At the r2SCAN ΔSCF on r2SCAN+rVV10 geometries level, a surface Al atom (bonded to 3 N, and to C of the adsorbate; 0.2 Å above the adsorbate-free surface's top heavy atom) beside reacted hexafluorobutadiene (split into 3 × F (on Al) and C4F3 (on Al and N)) on bare AlN(10-10) (coverage 1.08 per nm²) (remark: its lab check passed, but had no case like this; other products may be lower) shows a core-level Al 2p3/2 binding-energy shift (relative to the substrate's own line) of 0.40 eV, an initial-state part of the Al 2p3/2 shift (relative to the substrate's own line) of 0.24 eV and a final-state (screening) part of the Al 2p3/2 shift (relative to the substrate's own line) of 0.16 eV.